hydroxylated wurtzite ZnO(0001), with 5.6 bridging OH per nm², O atom (in C2H7O3Sn; bonded to H and Sn) of the adsorbed product of the step O-Sn(OMe)3* + H2O → O-Sn(OH)(OMe)2* + MeOH (earlier: Sn(OMe)4 monomer binds at O-H and loses OMe as MeOH), coverage 0.92 per nm² | HSE06 ΔSCF on r²SCAN+rVV10 geometries (remark: not checked against measurements; the slab has an unscreened polarization field; the product may have lower forms) | O 1s CLS relative to O coordinated to 2 H in an isolated H₂O molecule: -4.92 eV
clean Ru(0001), O atom (bonded to C) of intact adsorbed Co(CO)3(NO), coverage 0.99 per nm² | r²SCAN ΔSCF on r²SCAN+rVV10 geometries (remark: not checked against measurements; partly dissociated, with a bond stretched by over 18%; a charge-transfer final state, so the main line may lie higher) | O 1s BE shift (after adding the work function of the surface without adsorbates, reference: O attached to C in Co(CO)₃(NO) vapor): -2.60 eV | O 1s BE shift due to final-state effects, referenced to O bound to C in Co(CO)₃(NO) vapor (WF of the adsorbate-free surface added to the BE): -2.37 eV
hydroxylated hexagonal La2O3(0001), with 10.0 OH per nm², O atom (in C5H7O2; bonded to C, and to La of the surface) of reacted acetylacetone (enol) (split into C5H7O2 (on La) and H (on O)), coverage 0.83 per nm² | PBEsol ΔSCF on r²SCAN+rVV10 geometries (remark: not checked against measurements; one of several forms of this termination; the surface is metastable, as it has a lower form; other products may be lower; a little less sure, as it converged slowly) | ΔBE(O 1s) relative to gas-phase acacH (O bonded to C): -2.20 eV
α-cristobalite SiO₂(101) slab with single (Q3) silanols at a coverage of 4.9 nm⁻², O atom (in C2H6ClO3Si; bonded to O and C; accepting an H bond from O) of the adsorbed product of the step O-SiMe2Cl* + O3 → O-SiMeCl(OOOMe)* (earlier: SiMe2Cl2 binds at O-H and loses Cl as HCl), coverage 0.61 per nm² | PBEsol ΔSCF on r²SCAN+rVV10 geometries (remark: not checked against measurements; the product may have lower forms; less sure, as electrons probably drifted into a level that the hole pulls down) | O 1s binding energy shift relative to O bonded to O in gas-phase O₃: -1.73 eV
rhombohedral LAO [R3̄c], Sr_La-F_O associate, charge 0, atom: O with 2 Al at 1.89 Å, 3 La at 2.57 to 2.76 Å and 1 Sr at 2.61 Å, 2.6 Å from the defect | PBEsol ΔSCF on r²SCAN geometries (remark: such values missed their lab check) | ΔBE(O 1s) vs. defect-free bulk: -0.08 eV
bare amorphous Al2O3, O atom (in C2H3O2; bonded to C, and to Al of the surface) of reacted acetic acid (split into C2H3O2 (on Al) and H (on O)), coverage 0.90 per nm² | r²SCAN ΔSCF on r²SCAN+rVV10 geometries (remark: not checked against measurements; one small patch, and a learned potential made the glass; other products may be lower) | chemical shift ΔE_b of the oxygen 1s binding energy relative to oxygen bonded to carbon in AcOH vapour: -0.13 eV | initial-state component of the O 1s binding energy shift with respect to O bound to C in gaseous AcOH: 0.94 eV | final-state relaxation contribution to the O 1s chemical shift from oxygen bonded to carbon in the free AcOH molecule: -1.07 eV
amorphous InZnO_x (In/Zn = 1/2), O atom (neighbours Zn at 1.99 Å (which has 3 O), Zn at 2.01 Å (4 O), In at 2.14 Å (5 O), In at 2.19 Å (6 O); 3.48 Å from the defect) at an O vacancy (charge +2; the missing O was bonded to 2 In and 1 Zn; nearest metals In at 2.1 Å, Zn at 2.2 Å, In at 2.3 Å, Zn at 2.6 Å and Zn at 3.2 Å) | r²SCAN ΔSCF (remark: not checked against measurements; a learned potential made the glass; without the cell's charged background, about 0.2 eV higher per unit of positive charge) | O 1s core-level shift (CLS) from the mean O binding energy in the pristine film: 0.36 eV
HfO2/SiO2 on Si0.75Ge0.25(001) strained to Si, O atom (bonded to 2 Si at 1.61 to 1.64 Å with an angle of 128°; 3.8 Å from the defect's centre; 0.9 Å into the amorphous SiO2 from the Si0.75Ge0.25/SiO2 interface at the channel's upper face) at P on Si's site with added H (charge 0; 1.9 Å into the Si0.75Ge0.25 from the Si0.75Ge0.25/SiO2 interface at the channel's upper face) in a stack | PBEsol ΔSCF on HSE06 geometries (remark: atoms' shifts narrowly missed their lab check; one small model of the interface; the alloy is an ordered stand-in) | ΔE_B(O 1s) relative to the same atom in the defect-free system: -0.15 eV | O 1s binding-energy shift excluding final-state screening, vs. the same atom with no defect: -0.10 eV | final-state contribution to the O 1s core-level shift relative to the same atom without the defect: -0.05 eV
In-Ga-Zn oxide (amorphous, 2:1:2 metal atomic ratio), O atom (neighbours Ga at 1.84 Å (which has 4 O), Zn at 1.87 Å (3 O), Zn at 1.91 Å (4 O); 3.33 Å from the defect) at an O vacancy (charge 0; the missing O was bonded to 2 In and 1 Zn; nearest metals In at 1.9 Å, Zn at 2.3 Å, Zn at 2.6 Å, In at 2.7 Å and Zn at 3.2 Å) | r²SCAN ΔSCF (remark: not checked against measurements; a learned potential made the glass; it may ionize in a larger cell) | O 1s core-level shift (CLS) from the mean O binding energy in the pristine film: -0.28 eV
amorphous InZnO_x (In/Zn = 2/1), O atom (neighbours Zn at 2.17 Å (which has 5 O), In at 2.27 Å (5 O), In at 2.28 Å (5 O), In at 2.30 Å (5 O), In at 2.31 Å (6 O); 2.33 Å from the defect) at an O vacancy (charge 0; the missing O was bonded to 3 In; nearest metals In at 1.7 Å, In at 2.3 Å, In at 2.5 Å, In at 3.0 Å and In at 3.2 Å) | r²SCAN ΔSCF (remark: not checked against measurements; a learned potential made the glass; the structure isn't a minimum in HSE06) | O 1s core-level shift (CLS) from the mean O binding energy in the pristine film: 0.30 eV
a-SiO₂ between two Ru(0001) contacts (1.1 extra O/nm²), O atom (bonded to 1 Si at 1.58 Å and 1 La at 2.25 Å with an angle of 110°; bonded to the added La; 3.5 Å into the amorphous SiO2 from the electrode's outer plane) at La on Si's site (2.8 Å into the amorphous SiO2 from the electrode's outer plane) in a stack | LAK ΔSCF on r²SCAN geometries (remark: atoms' shifts narrowly missed their lab check; one small model of the interface; the shift's zero is unsure by a few tenths of an eV) | O 1s core-level shift relative to the mean binding energy 3 to 5.5 Å from the metal in defect-free amorphous SiO₂: -2.15 eV
HfZrO4 [Pc], Al on Zr's site next to Y on Zr's site, polar orthorhombic phase, Hf and Zr in alternate (001) planes, charge 0, atom: O with 1 O at 1.50 Å, 1 Al at 1.88 Å and 1 Hf at 2.31 Å, 1.9 Å from the defect | HSE06 ΔSCF on r²SCAN geometries (remark: such values missed their lab check) | oxygen 1s core-electron binding energy minus its value at the same site in the defect-free lattice: 3.01 eV | O 1s core-level shift with respect to the site-averaged pristine bulk value: 2.77 eV
amorphous HfO₂/amorphous In₂O₃ heterostructure, O atom (bonded to 1 H at 0.98 Å and 3 In at 2.19 to 2.28 Å; bonded to the added H; 3.1 Å into the amorphous In2O3 from the interface) at an In vacancy with added 3 H (charge +6; 3.0 Å into the amorphous In2O3 from the interface) in a stack | HSE06 ΔSCF (remark: atoms' shifts narrowly missed their lab check; one small model of the interface; includes a wider rearrangement of the stack; an unsure alignment) | ΔE_B(O 1s) referenced to the average line position inside the a-In₂O₃ layer without the defect: 2.51 eV
orthorhombic Hf₀.₅Zr₀.₅O₂(100) film on an amorphous SiO₂ substrate, O atom (bonded to 2 Hf at 2.08 to 2.17 Å and 1 Zr at 2.12 Å; 2.7 Å from the defect's centre; 1.9 Å into the orthorhombic Hf0.5Zr0.5O2 from the interface) at an O vacancy with added 2 F (charge 0; at the interface) in a stack | PBEsol ΔSCF on HSE06 geometries (remark: atoms' shifts narrowly missed their lab check; one small model of the interface; the alloy is an ordered stand-in) | ΔE_B(O 1s) relative to the same atom in the defect-free system: 0.01 eV | O 1s binding-energy shift excluding final-state screening, vs. the same atom with no defect: 0.04 eV | final-state contribution to the O 1s core-level shift relative to the same atom without the defect: -0.03 eV
In-Ga-Zn oxide (amorphous, 5:1:6 metal atomic ratio), O atom (of a hydroxyl; neighbours In at 2.18 Å (which has 5 O), In at 2.26 Å (6 O), In at 2.26 Å (6 O); H at 1.032 Å; 1.03 Å from the defect) at interstitial H (charge +1; as a hydroxyl; nearest metals In at 2.4 Å, Zn at 2.5 Å, In at 2.6 Å, In at 2.7 Å and In at 3.0 Å) | r²SCAN ΔSCF (remark: a learned potential made the glass; without the cell's charged background, about 0.2 eV higher per unit of positive charge) | O 1s core-level shift (CLS) from the mean O binding energy in the pristine film: 0.79 eV
Al₂O₃ layer on the 4H-SiC(0001) surface, O atom (bonded to 3 Al at 1.80 to 1.95 Å; 4.8 Å from the defect's centre; 4.0 Å into the amorphous Al2O3 from the interface at the C face (000-1) of 4H-SiC) at an O vacancy (charge -1; spin moment 1 μB; 1.8 Å into the amorphous Al2O3 from the interface at the C face (000-1) of 4H-SiC) in a stack | HSE06 ΔSCF (remark: atoms' shifts narrowly missed their lab check; one small model of the interface; the mean of any spin-split line) | ΔE_B(O 1s) referenced to the average line position inside the a-Al₂O₃ layer without the defect: -0.28 eV
amorphous HfO₂/amorphous SiO₂ heterostructure, added O atom (bonded to 4 Hf at 2.09 to 2.29 Å; 1.8 Å into the amorphous HfO2 from the interface) at interstitial O (charge 0; 1.8 Å into the amorphous HfO2 from the interface) in a stack | HSE06 ΔSCF (remark: atoms' shifts narrowly missed their lab check; one small model of the interface; includes a wider rearrangement of the stack; atoms move off their sites) | ΔE_B(O 1s) referenced to the average line position inside the a-HfO₂ layer without the defect: 0.46 eV
La-doped HfO₂/SiO₂ gate stack on Si(001), O atom (bonded to 2 Si at 1.64 Å with an angle of 142°; 2.1 Å from the defect's centre; at the Si/SiO2 interface at the channel's lower face) at a Si dangling bond (backed by two Si and one O) with added Cl (charge 0; 0.4 Å into the amorphous SiO2 from the Si/SiO2 interface at the channel's lower face) in a stack | PBEsol ΔSCF on HSE06 geometries (remark: atoms' shifts narrowly missed their lab check; one small model of the interface) | ΔE_B(O 1s) relative to the average inside the defect-free amorphous SiO₂ on the upper channel surface: -1.13 eV | initial-state ΔE_B of O 1s relative to the mean line in amorphous SiO₂ on the channel's upper surface without the defect: -0.07 eV | ΔE_FS(O 1s) relative to the mean line in defect-free amorphous SiO₂ on the channel's upper face: -1.06 eV
SiO₂/Si(001) stack compressed biaxially by 1.5%, O atom (bonded to 2 Si at 1.62 to 1.64 Å with an angle of 131°; 2.5 Å from the defect's centre; 2.9 Å into the amorphous SiO2 from the interface) at an O vacancy (charge 0; 2.7 Å into the amorphous SiO2 from the interface) in a stack | HSE06 ΔSCF (remark: atoms' shifts narrowly missed their lab check; one small model of the interface) | ΔE_B(O 1s) referenced to the average line position inside the a-SiO₂ layer without the defect: -0.53 eV
amorphous Al₂O₃/amorphous InGaZn₄O₇ heterostructure, O atom (bonded to 2 Al at 1.81 to 1.92 Å and 2 Zn at 1.98 to 2.17 Å; 3.4 Å from the defect's centre; at the interface) at N on O's site with added H (charge 0; 1.7 Å into the amorphous InGaZn4O7 from the interface) in a stack | PBEsol ΔSCF on HSE06 geometries (remark: atoms' shifts narrowly missed their lab check; one small model of the interface) | ΔE_B(O 1s) relative to the same atom in the defect-free system: 0.10 eV | O 1s binding-energy shift excluding final-state screening, vs. the same atom with no defect: 0.08 eV | final-state contribution to the O 1s core-level shift relative to the same atom without the defect: 0.02 eV
cubic yttria [Ia3̄], Hf_Y-Ge_Y associate, charge -2, on the Y site with 6 O at 2.28 Å and the Y site with 6 O at 2.25 to 2.33 Å, atom: O with 1 Hf at 1.97 Å and 2 Y at 2.20 to 2.31 Å, 2.0 Å from the defect | HSE06 ΔSCF on r²SCAN geometries (remark: such values missed their lab check) | ΔBE(O 1s) vs. defect-free bulk: -1.00 eV
pristine GaN(101̄0), O atom (bonded to C) of intact adsorbed CO, coverage 1.01 per nm² | HSE06 ΔSCF on r²SCAN+rVV10 geometries (remark: not checked against measurements) | chemical shift ΔE_b of the oxygen 1s binding energy relative to oxygen bonded to carbon in CO vapour: -6.85 eV
amorphous InGaO_x (In/Ga = 2/1), O atom (neighbours In at 2.15 Å (which has 5 O), In at 2.21 Å (5 O), In at 2.22 Å (5 O), In at 2.38 Å (6 O); 2.33 Å from the defect) at an O vacancy (charge 0; the missing O was bonded to 2 In and 1 Ga; nearest metals Ga at 1.6 Å, In at 2.0 Å, In at 2.6 Å, In at 3.1 Å and In at 3.4 Å) | HSE06 ΔSCF on r²SCAN geometries (remark: not checked against measurements; a learned potential made the glass) | O 1s core-level shift (CLS) from the mean O binding energy in the pristine film: 0.23 eV
amorphous InGaO_x (In/Ga = 3/1), O atom (neighbours In at 2.07 Å (which has 6 O), In at 2.14 Å (6 O), In at 2.15 Å (5 O), In at 2.61 Å (7 O); 2.58 Å from the defect) at interstitial H (charge -1; as H on metal; nearest metals In at 1.9 Å, In at 1.9 Å, In at 2.4 Å, In at 3.1 Å and In at 3.2 Å) | HSE06 ΔSCF on r²SCAN geometries (remark: not checked against measurements; a learned potential made the glass; usually not the lowest form at this charge; without the cell's charged background, about 0.2 eV higher per unit of positive charge) | O 1s core-level shift (CLS) from the mean O binding energy in the pristine film: -0.70 eV
GaN with SiO₂ films on its polar faces, O atom (bonded to 2 Si at 1.62 to 1.64 Å with an angle of 128°; 4.0 Å from the defect's centre; 1.4 Å into the amorphous SiO2 from the interface at the N face (000-1) of GaN) at an O vacancy (charge +2; 1.3 Å into the amorphous SiO2 from the interface at the N face (000-1) of GaN) in a stack | HSE06 ΔSCF (remark: atoms' shifts narrowly missed their lab check; one small model of the interface; includes a wider rearrangement of the stack) | ΔE_B(O 1s) relative to the same atom in the defect-free system: 1.31 eV
amorphous InZnO_x (In/Zn = 5/1), O atom (neighbours Zn at 1.91 Å (which has 4 O), Zn at 1.94 Å (5 O), In at 2.07 Å (5 O), In at 2.34 Å (6 O)), defect-free, quenched sample 5 | LAK ΔSCF on r²SCAN geometries (remark: not checked against measurements; a learned potential made the glass) | O 1s core-level shift (CLS) from the mean O binding energy in the pristine film: 0.08 eV
ZrO₂/SiO₂ gate stack on Si(001), O atom (bonded to 2 Si at 1.65 to 1.66 Å with an angle of 144°; 6.9 Å from the defect's centre; 0.1 Å into the Si from the Si/SiO2 interface at the channel's upper face) at interstitial H (charge -1; 2.7 Å into the amorphous SiO2 from the SiO2/ZrO2 interface nearest the channel's upper face) in a stack | PBEsol ΔSCF on HSE06 geometries (remark: atoms' shifts narrowly missed their lab check; one small model of the interface) | ΔE_B(O 1s) relative to the same atom in the defect-free system: -0.02 eV | O 1s binding-energy shift excluding final-state screening, vs. the same atom with no defect: -0.02 eV | final-state contribution to the O 1s core-level shift relative to the same atom without the defect: 0.00 eV
orthorhombic Hf₀.₅Zr₀.₅O₂ thin film between (111)-oriented TiN electrodes, with 5.6 additional oxygen atoms per square nanometer, O atom (bonded to 2 Hf at 2.05 to 2.30 Å and 2 Zr at 2.10 to 2.46 Å; 2.5 Å from the defect's centre; 4.1 Å into the orthorhombic Hf0.5Zr0.5O2 from the electrode's outer plane that the polarization points away from) at an O vacancy (4.0 Å into the orthorhombic Hf0.5Zr0.5O2 from the electrode's outer plane that the polarization points away from) in a stack | PBEsol ΔSCF on r²SCAN geometries (remark: atoms' shifts narrowly missed their lab check; one small model of the interface; the oxide has a head-to-head domain wall; the shift's zero is unsure by a few tenths of an eV) | chemical shift of the O 1s line relative to its mean in defect-free orthorhombic Hf₀.₅Zr₀.₅O₂ 3 to 5.5 Å from the metal: -0.34 eV | initial-state part of the O 1s shift (relative to the mean line 3 to 5.5 Å from the metal in the orthorhombic Hf0.5Zr0.5O2 without the defect): -0.22 eV | final-state (screening) part of the O 1s shift (relative to the mean line 3 to 5.5 Å from the metal in the orthorhombic Hf0.5Zr0.5O2 without the defect): -0.12 eV
clean W(110), O atom (in OH; bonded to H, and to 3 W of the surface) of the adsorbed product of the step H2O → OH* + H* (H2O dissociates at a bond to H), coverage 0.88 per nm² | PBEsol ΔSCF on r²SCAN+rVV10 geometries (remark: not checked against measurements; the product may have lower forms) | XPS chemical shift of O 1s vs. O bonded to 2 H in H₂O(g) (adsorbate-free surface work function added): -2.19 eV
Al₂O₃ on gallium-terminated (001) GaSb, O atom (bonded to 3 Al at 1.77 to 1.93 Å; 4.6 Å into the amorphous Al2O3 from the interface) in a stack | r²SCAN ΔSCF on HSE06 geometries (remark: atoms' shifts narrowly missed their lab check; one small model of the interface) | O 1s binding energy shift relative to the average inside the amorphous Al₂O₃: 0.56 eV
amorphous GaZnO_x (Ga/Zn = 2/1), O atom (neighbours Ga at 1.81 Å (which has 4 O), Zn at 1.93 Å (4 O), Ga at 1.93 Å (5 O); 3.43 Å from the defect) at an O vacancy (charge +2; the missing O was bonded to 2 Ga and 1 Zn; nearest metals Ga at 1.9 Å, Ga at 2.0 Å, Zn at 2.0 Å, Zn at 3.2 Å and Ga at 3.3 Å) | LAK ΔSCF on r²SCAN geometries (remark: not checked against measurements; a learned potential made the glass; includes a lasting rearrangement of the glass; without the cell's charged background, about 0.2 eV higher per unit of positive charge) | O 1s core-level shift (CLS) from the mean O binding energy in the pristine film: -0.46 eV
In-Ga-Zn oxide (amorphous, 1:2:1 metal atomic ratio), O atom (neighbours Ga at 1.83 Å (which has 4 O), Ga at 1.85 Å (5 O), Zn at 1.97 Å (4 O), Ga at 2.31 Å (4 O); 3.03 Å from the defect) at an O vacancy (charge 0; the missing O was bonded to 1 In and 2 Ga; nearest metals Ga at 1.5 Å, Ga at 1.6 Å, In at 2.3 Å, Zn at 2.9 Å and Zn at 2.9 Å) | HSE06 ΔSCF on r²SCAN geometries (remark: not checked against measurements; a learned potential made the glass) | O 1s core-level shift (CLS) from the mean O binding energy in the pristine film: -0.05 eV